An O atom (bonded to 1 In, 2 Ga and 1 Zn at 1.90 to 2.39 Å) in a-InGaZnO4 obtained at a quenching rate of 3 K ps⁻¹ (no defects, quench #8) was studied in HSE06 on r²SCAN geometries (remark: such values missed their lab check; a learned potential made the glass), where its C_Q (e²qQ/h) of ¹⁷O equals -2.10 MHz.